Simulation summary

MACE-MPA-0 (machine-learned potential) run on Al5P2AsSb2 (space group R3m), (11-20) surface, 6.1 Å film finished: specific surface energy = 0.54 J/m^2
r²SCAN run on tetragonal Y4HfRh5 (space group No. 123), (110)-oriented surface, t_film = 9.4 Å finished: specific surface energy = 1.40 J/m^2
HSE06 run on orthorhombic NpSi (space group No. 63), (001)-oriented surface, t_film = 13.6 Å (remark: doubtful: it includes the strain energy of another functional's geometry) finished: specific surface energy = 1.28 J/m^2
HSE06 run on monoclinic ordered In0.5GaAl0.5S3 (space group No. 15), (001)-oriented surface, t_film = 9.3 Å finished: specific surface energy = 0.42 J/m^2